amorphous InGaZnO4 quenched at 3 K/ps, O atom (neighbours Zn at 1.99 Å (which has 4 O), Zn at 2.00 Å (4 O), Ga at 2.06 Å (5 O), In at 2.25 Å (5 O); 2.3 Å from the defect) at an O vacancy (charge +2; the missing O was bonded to 1 In, 1 Ga and 2 Zn; nearest metals Zn at 1.8 Å, Zn at 1.8 Å, Ga at 2.7 Å, In at 3.0 Å and Zn at 3.0 Å), broadened by 1 eV, energy scale aligned to the experimental peak of ZnO | LAK with a full core hole on r2SCAN geometries (remark: such values missed their lab check; a learned potential made the glass; includes a lasting rearrangement of the glass) | oxygen K-edge photoabsorption onset (defined by σ reaching 0.25 Mb) 531.69 eV | normalized first moment of the O K-edge XAS spectrum over 528–548 eV 538.29 eV | O K-edge XANES peak energy (peak 1 of 3) 533.3 eV | energy position of oxygen K-edge XANES peak 2 of 3 535.9 eV | O K-edge XAS peak energy E_peak (3rd of 3) 540.6 eV
non-crystalline In–Ga–Zn oxide with [In]:[Ga]:[Zn] = 1:1:2, O atom (neighbours Ga at 1.86 Å (which has 4 O), Zn at 1.93 Å (4 O), Zn at 1.98 Å (4 O), Zn at 2.27 Å (4 O); 2.73 Å from the defect) at an O vacancy (charge 0; the missing O was bonded to 1 Ga and 2 Zn; nearest metals Ga at 1.5 Å, Zn at 1.6 Å, Zn at 1.7 Å, Zn at 3.2 Å and Ga at 3.3 Å), broadened by 1 eV, energy scale aligned to the experimental peak of ZnO | r2SCAN with half a core hole (remark: such values missed their lab check; a learned potential made the glass) | oxygen K-edge photoabsorption onset (defined by σ reaching 0.25 Mb) 532.62 eV | normalized first moment of the O K-edge XAS spectrum over 528–548 eV 538.84 eV | O K-edge XANES peak energy (peak 1 of 4) 536.1 eV | energy position of oxygen K-edge XANES peak 2 of 4 537.9 eV | O K-edge XAS peak energy E_peak (3rd of 4) 544.0 eV | O K-edge XAS peak position (4th of 4 peaks) 547.3 eV
non-crystalline In–Ga–Zn oxide with [In]:[Ga]:[Zn] = 1:3:2, O atom (neighbours Ga at 1.84 Å (which has 5 O), Ga at 1.85 Å (4 O), In at 2.21 Å (5 O)), 1 eV broadening applied, energies calibrated with the experimental ZnO peak, for defect-free quenched realization 2 after reorganising to a lower-energy structure | r2SCAN with a full core hole (remark: such values missed their lab check; a learned potential made the glass) | oxygen K-edge photoabsorption onset (defined by σ reaching 0.25 Mb) 531.96 eV | normalized first moment of the O K-edge XAS spectrum over 528–548 eV 538.86 eV | O K-edge XANES peak energy (peak 1 of 4) 535.3 eV | energy position of oxygen K-edge XANES peak 2 of 4 537.3 eV | O K-edge XAS peak energy E_peak (3rd of 4) 540.9 eV | O K-edge XAS peak position (4th of 4 peaks) 546.5 eV
non-crystalline In-Ga oxide of metal composition In:Ga = 1:1, O atom (neighbours Ga at 1.83 Å (which has 5 O), In at 2.09 Å (6 O), In at 2.24 Å (6 O)), quenched structure 4, no defects, broadening of 1 eV, energy axis shifted so the ZnO peak matches experiment | LAK with a full core hole on r2SCAN geometries (remark: such values missed their lab check; a learned potential made the glass) | oxygen K-edge photoabsorption onset (defined by σ reaching 0.25 Mb) 531.76 eV | normalized first moment of the O K-edge XAS spectrum over 528–548 eV 538.44 eV | O K-edge XANES peak energy (peak 1 of 3) 534.3 eV | energy position of oxygen K-edge XANES peak 2 of 3 537.2 eV | O K-edge XAS peak energy E_peak (3rd of 3) 545.8 eV
non-crystalline In–Ga–Zn oxide with [In]:[Ga]:[Zn] = 3:1:2, mean spectrum of 32 random O atoms, undefected, smeared by 1 eV, with the energy correction that puts the ZnO peak at its measured position | LAK with a full core hole on r2SCAN geometries (remark: such values missed their lab check; a learned potential made the glass) | oxygen K-edge photoabsorption onset (defined by σ reaching 0.25 Mb) 531.63 eV | normalized first moment of the O K-edge XAS spectrum over 528–548 eV 538.41 eV | O K-edge absorption peak energy (single peak) 533.9 eV